Computed values

[rev-vdW-DF2] hexafluoroacetylacetone (enol) adsorbed on TiN(111), with a full layer of NH in the places of the next N, molecular adsorption, coverage 1.08 nm⁻² (remark: an idealized termination; a bond of the surface opens): shortest O_ads–Ti_surf bond distance = 1.92 Å
[LAK on r2SCAN geometries] amorphous In-Ga-Zn oxide (In:Ga:Zn = 3:1:2), O atom (bonded to 3 In at 2.09 to 2.18 Å), defect-free, quenched sample 5 (remark: such values missed their lab check; a learned potential made the glass): C_Q (e²qQ/h) of ¹⁷O = 3.15 MHz
[transition-state theory on PBE0-D3(BJ)] gas-phase reaction Sb(OEt)3 + HF → SbF(OEt)2 + EtOH (remark: not checked against measurements; the reactants first form a complex; the barrier from the reactants' complex may be much higher): log10 of the pseudo-first-order rate coefficient (s⁻¹) at 200 °C under 100 Pa of the co-reactant = 3.9, log10 of the pseudo-first-order rate coefficient (s⁻¹) at 300 °C under 100 Pa of the co-reactant = 3.6, log10 of the pseudo-first-order rate coefficient (s⁻¹) at 400 °C under 100 Pa of the co-reactant = 3.4
[optB88-vdW//rev-vdW-DF2] CH₃OH* + F* -> CH₃O* + HF* on W (110) (remark: not checked against measurements): reaction energy for separately adsorbed reactants and products = 0.18 eV
[DFT-HSE06] zinc blende InP (No. 216), B at the In position, most stable geometry for each charge state: triply degenerate eigenvalue of the elastic dipole tensor (q = 0, > 0 for dilatation of the crystal) = -16.4 eV
[DFT-HSE06] tetragonal BaTiO₃ (No. 99), Cu at the Ba position (remark: the perfect host is probably unstable at 0 K; less sure for a partly filled d or f shell; the host's gap is unsure; this method missed its lab check): (+1/0) defect level above the top of the valence band = 1.07 eV, (+1/0) defect level below the bottom of the conduction band = 2.30 eV, (0/-1) defect level above the top of the valence band = 2.74 eV, (0/-1) defect level below the bottom of the conduction band = 0.62 eV
[PBE0-D3(BJ)//ωB97X-D3(BJ)] the gas-phase dissociation SiHFI2 → SiFI2 + H (remark: not checked against measurements): bond strength (BDE, 0 K) = 3.51 eV
[r2SCAN+rVV10] otherwise clean GaN(11-20), reaction CH3* → CH2* + H* (decomposition of an adsorbed fragment; the group's H moves to a surface N atom that is three or more bonds from its site, and its C atom bonds to a surface Ga atom that is two bonds from its site) at two bonded surface atoms (Ga-CH3 and N-H), 1.14 nm² cell: zero-point energy correction to the reaction energy = 0.02 eV
[DFT-r2SCAN] interstitial H in amorphous Ga2O3, charge +1, as a hydroxyl whose O is bonded to Ga at 1.88 Å, Ga at 1.96 Å, with the next O 1.91 Å from H (remark: a learned potential made the glass; this method's wavenumbers just missed their lab check): harmonic ν(O-H) = 3450 cm-1, d(O–H) = 0.978 Å, H Bader charge = 0.60 e
[rev-vdW-DF2] Pt-doped stepped Ru(10-15) (one dopant atom on the Ru site 2.3 Å below the surface) (remark: this method missed its lab check on pure metals): Pt_Ru defect formation energy with chemical potentials from solid Pt and solid Ru = 0.20 eV, solute segregation energy (zero at the corresponding site 3.9 Å deep, negative where this site is more stable) = 0.22 eV
[rev-vdW-DF2] CH₃CH₂CH₃* dissociation to CH₃CH₂CH₂* and H* on C54-phase TiSi₂(131) with mixed Si/Ti termination (indexed with a < b < c) (remark: this method missed its lab check; the barrier may be too low, as DFT didn't follow the whole path): activation energy from the adsorbed reactant = 0.85 eV, transition-state energy relative to the gas-phase reactant = 0.17 eV
[PBEsol ΔSCF on r2SCAN+rVV10 geometries] adsorbate-free Rh (111) facet, surface Rh atom (bonded to 9 Rh, and to C and Mo of the adsorbate; 0.2 Å above the adsorbate-free surface's top heavy atom; one of 4 alike) beside reacted Mo(CO)6 (split into C4MoO4 (on Rh) and 2 × CO (on Rh)), θ = 1.01 nm⁻² (remark: its lab check passed, but had no case like this; other products may be lower): Rh 3d5/2 BE (vs. E_F, one-point calibration to experiment) = 306.90 eV, Rh 3d5/2 core-level shift with respect to the substrate line = -0.32 eV
[DFT-HSE06] O-vacancy defect with NH added, near the a-Al₂O₃/a-InGaZn₄O₇ heterointerface, 0.2 Å into the a-Al₂O₃ from interface 1 (remark: one site in one model): net spin polarization N↑ − N↓ in charge state 0 = 0.00 μB
[DFT-r2SCAN] amorphous In-Ga-O with In:Ga = 3:1, In atom (bonded to 5 O at 2.05 to 2.24 Å) (the lower in coupling of 2 such), melt-quench model no. 3, without defects (remark: such values missed their lab check, which had only other elements; a learned potential made the glass): ¹¹⁵In NQCC (C_Q) = 97 MHz, quadrupolar asymmetry parameter η_Q = 0.70
[PBE0-D3(BJ)//ωB97X-D3(BJ)] gaseous BF3(OMe2), name: (dimethyl ether)trifluoroboron (remark: not checked against measurements): vertical ionization potential = 11.92 eV, IE_ad (cation made up of loosely associated fragments) = 9.98 eV, adiabatic electron affinity (optimised anion fragmented but still loosely held together) = 0.96 eV, anion vertical detachment energy (anion consists of loosely bound fragments) = 5.01 eV
[DFT-r2SCAN] amorphous oxide with a metal composition of In:Ga:Zn = 10:1:1, O atom (bonded to 3 In; 1.69 Å from the defect) at interstitial H (charge -1; as a hydroxyl; nearest metals In at 2.6 Å, In at 2.6 Å, In at 2.6 Å, In at 2.7 Å and In at 3.4 Å) (remark: not checked against measurements; a learned potential made the glass; it may ionize in a larger cell; metals trap two of the electrons, and in HSE06 such forms are almost never as stable as charge +1; without the cell's charged background, about 0.2 eV higher per unit of positive charge; with the core hole its sign may differ): O 1s XPS binding energy shift (initial-state approximation) referenced to the mean of all O sites in the defect-free film = -0.09 eV, initial-state O 1s core-level binding energy shift relative to the same atom in the defect-free structure = 0.02 eV